At the DFT-HSE06 level, the point defect Mo_As in As2Se3 (C2/m) (4i lattice site, nearest-neighbour shell of 6 Se atoms, mean separation 2.68 Å) (remark: less sure for a partly filled d or f shell; this method missed its lab check) shows a transition level above valence band (+1/0) of 0.28 eV and a transition level below conduction band (+1/0) of 0.74 eV.
According to r2SCAN on HSE06 geometries, Ti on Zr's site in monoclinic ZrO2 (P21/c) (charge -2, spin 1, about C1 symmetry, nucleus: O with 3 Zr at 2.10 to 2.22 Å and 1 Ti at 2.25 Å, 2.25 Å from the atom with the most spin) (remark: in a test radical the isotropic part was over 25% off the all-electron value) has an isotropic ¹⁷O hyperfine coupling a of -0.19 MHz and an axial ¹⁷O hyperfine coupling b (A∥ = a + 2b) of -1.37 MHz.
At the RPBE//rev-vdW-DF2 level, the reaction AlBr2* → AlBr* + Br* on Al-terminated Al3Ta(110) (remark: this method puts whole depositions too far uphill; the surface itself rearranges) shows a reaction energy (each species adsorbed separately) of 0.45 eV.
According to RPBE//rev-vdW-DF2, C2H2 adsorbed on the Hf/N termination of HfN(100) (remark: the same calculation in rev-vdW-DF2 missed its lab check on binding energies; the program warned about an electronic state) has a harmonic free energy of adsorption at 10 Pa (200 °C) of -0.27 eV, a harmonic free energy of adsorption at 10 Pa (300 °C) of -0.03 eV and a harmonic free energy of adsorption at 10 Pa (400 °C) of 0.21 eV.